Simulation summary

Ca3P4 in Fdd2 / r2SCAN meta-GGA / E_form: -1.13 eV per atom
ordered K0.5Na0.5CeSe2 in P2/m / r2SCAN+rVV10 / E_form: -1.97 eV per atom
FeZnGe4 in I4/mcm / r2SCAN meta-GGA / E_form: 0.17 eV per atom
Fe5PdPt6 in Cmmm / r2SCAN meta-GGA / E_form: -0.32 eV per atom
Pd15AuSn4 in P4/mmm / r2SCAN meta-GGA / E_form: -0.40 eV per atom
YScAu2 in P4/mmm / r2SCAN meta-GGA / E_form: -0.88 eV per atom
Ca2Ru3Ir2B4 in Fmmm / r2SCAN meta-GGA / E_form: -0.48 eV per atom
Sr3LaMn2W2O12 in P1 / r2SCAN+U / E_form: -2.83 eV per atom
Hf2NbMo3 in R-3m / r2SCAN meta-GGA / E_form: -0.14 eV per atom
CsCrUO6 in P21/c / r2SCAN+U / E_form: -2.63 eV per atom
RbKCl6 in P2/m / r2SCAN+rVV10 / E_form: -1.26 eV per atom
NbAuGa2 in P4/mmm / r2SCAN meta-GGA / E_form: -0.30 eV per atom
BaCoF5 in C2/m / r2SCAN+U / E_form: -3.06 eV per atom
CoPt14Cu in Amm2 / r2SCAN meta-GGA / E_form: -0.03 eV per atom
C15H14F2N2O in P2_12_12 / r2SCAN+rVV10 / E_form: -0.24 eV per atom
PbNdInCl6 in P-31c / r2SCAN+rVV10 / E_form: -1.84 eV per atom
K3Tl4InBr8 in R-3m / r2SCAN+rVV10 / E_form: -1.28 eV per atom
Ba2FeCl6 in P2_1/c / r2SCAN+U+rVV10 / E_form: -2.38 eV per atom
Mo2CuGa5 in Cmmm / r2SCAN meta-GGA / E_form: -0.12 eV per atom
Sr5Ir6O18 in Im-3 / r2SCAN meta-GGA / E_form: -1.58 eV per atom
lithium tetraselenophosphate in P-43m / r2SCAN+rVV10 / E_form: -0.85 eV per atom
Sr2CaCu2O4Cl2 in I4/mmm / r2SCAN meta-GGA / E_form: -2.24 eV per atom
PdCuSb4 in P2_1/c / r2SCAN meta-GGA / E_form: -0.11 eV per atom
Li2SrSiS4 in I-42m / r2SCAN meta-GGA / E_form: -1.58 eV per atom